DFT results

Q: What does GGA-PBEsol give for the FeRhS$_4$(0 1 0) surface [P2$_1$/c, monoclinic] (11.0 Å film)?
A: The surface energy σ is 0.80 J/m2.

Task: estimate the r2SCAN meta-GGA result for the (100) surface of Bi3SbS6 [Cmc21] (10.9 Å film) (remark: doubtful: the cells may differ in a second way, such as a distortion that only some of them made, so their differences needn't come from the stated change).
Answer: surface energy σ 0.05 J/m2

Task: estimate the EAM (force field) result for the AgCuAl(0 1 0) surface [P2$_1$/m, monoclinic] (8.8 Å film).
Answer: surface energy σ 1.13 J/m2

Task: estimate the r2SCAN meta-GGA result for the NiV$_2$S$_4$(0 0 1) surface [C2/m, monoclinic] (15.6 Å film).
Answer: surface energy σ 1.64 J/m2

Q: What does r2SCAN+D3(BJ) give for the Ba$_2$YO$_3$F(1 0 0) surface [P4/nmm, tetragonal] (8.7 Å film)?
A: The surface energy σ is 0.80 J/m2.

Task: estimate the r2SCAN+D3(BJ)-ATM result for the Al$_2$NP(1 1 0) surface [Pmc2$_1$, orthorhombic] (15.1 Å film).
Answer: surface energy σ 1.08 J/m2

Task: estimate the PBEsol+D3(BJ) result for the Na$_2$TlPO$_4$(1 0 0) surface [I-42m, tetragonal] (5.6 Å film) (remark: doubtful: it includes the strain energy of another functional's geometry).
Answer: surface energy σ 0.68 J/m2

Q: What does r2SCAN meta-GGA give for the LaRhSiN(1 0 0) surface [P4/nmm, tetragonal] (4.0 Å film)?
A: The surface energy σ is 1.46 J/m2.

Q: What does PET-MAD-S 1.6 (machine-learned potential) give for the (10-10) surface of YPd2Sn [P63/mmc] (11.8 Å film)?
A: The surface energy σ is 1.62 J/m2.

Q: What does HSE12 give for the CrNi$_5$(1 1 0) surface [P4/mmm, tetragonal] (8.6 Å film) (remark: doubtful: it includes the strain energy of another functional's geometry)?
A: The surface energy σ is -0.07 J/m2.

Task: estimate the HSE06 hybrid DFT result for the (10-10) surface of Mg3Y3Pd2Au [P-62m] (19.3 Å film) (remark: doubtful: it includes the strain energy of another functional's geometry).
Answer: surface energy σ 1.17 J/m2

Q: What does r2SCAN+rVV10+SOC give for the NaRaIrH$_6$(1 1 0) surface [F-43m, cubic] (8.4 Å film) (remark: doubtful: the cells may differ in a second way, such as a distortion that only some of them made, so their differences needn't come from the stated change)?
A: The surface energy σ is 0.51 J/m2.